First-principles data

a (010)-oriented NiAgCu2 surface [P2_1/m] (film thickness 5.3 Å) was studied in DFT-PBE (remark: doubtful: it includes the strain energy of another functional's geometry), where its surface energy equals 1.64 J/m2. Within EAM (force field), the (11-20) surface of AlCu [R-3m] (5.5 Å film) is found to have a surface energy of 1.43 J/m2.